DFT results

Hg₃S₂Se (010) (Cmc2₁), 10.9 Å slab
functional: BEEF-vdW
remark: doubtful: it includes the strain energy of another functional's geometry
surface energy: 0.18 J/m2

Ti₃Mo₂Pt intermetallic (Cmmm), (010)-oriented surface, 13.2 Å slab
functional: PBEsol
surface energy: 2.35 J/m2

SrRhBi (P21/m), (010) surface, 4.5 Å film
functional: optB88-vdW
remark: doubtful: it includes the strain energy of another functional's geometry
surface energy: 0.91 J/m2

Nb₂MoNi intermetallic (P4/mmm), (110)-oriented surface, 6.8 Å slab
functional: r2SCAN
surface energy: 2.40 J/m2